Simulation summary

Compound & Space group & System & Theory & Remark & Density of states within about 0.4 eV of the Fermi level [states/eV per atom] \\
\hline
Rb2NaHgF6 & I4/m & Cs substituting for Rb, 25% Cs & HISS & doubtful: the average over energy may be far from the value at the Fermi level itself, and can even change the other way & 0.273 \\
VHf3N & Cmcm & - & HSE06 & - & 0.739 \\